Calculated properties

crystal; space group; functional; mean Ca Bader volume [Å3]; mean Cr Bader volume [Å3]; mean F Bader volume [Å3]
CrCaF4; I4/mcm, no. 140; r2SCAN+U; 11.2; 11.5; 13.8